At the DFT-PBEsol level, randomly placed Ti atoms on W sites in WC (P-6m2) (2.9 per 100 lattice sites, or 6% of the W sites) shows an rms displacement u_rms of atoms from their lattice sites of 0.01 Å and an ε₁,max over all cells, relative to the perfect crystal at equal volume, ±2 points of 0.1 %.